First-principles data

With hybrid DFT (HSE06), we obtain for rhombohedral La3Au3BiSb3 (#161) a formation enthalpy of -1.1 eV/atom.